Calculated properties

Task: estimate the ωB97M-V/SMD//B3LYP-D4 result for the H3PO4-facilitated splitting of the Si–N linkage of SiF3-NHSiH3 (a molecular model of silicon nitride) by water in aqueous media (microsolvated by 3 extra waters, 1 mol/L etchant, associative route) (remark: this method missed its lab check; no saddle was found, so a constrained structure stands in for it).
Answer: first transition-state free energy referenced to the reactants at infinite separation (silicon–oxygen bond formation, 25 °C) 26.5 kJ/mol and ΔG‡ of the Si-N bond-breaking transition state TS6 with respect to the separated reactants at 25 °C 1.4 kJ/mol